[r2SCAN+D3] Pd₂HfGa intermetallic [Fm3̄m, #225]: magnetic moment per atom = 0.0 Bohr magnetons per atom
[DFT-r2SCAN] bismuth manganite [C2/c, #15]: magnetic moment per atom = 0.8 Bohr magnetons per atom [measured: saturation moment per atom 0.72 μB (monoclinic perovskite)]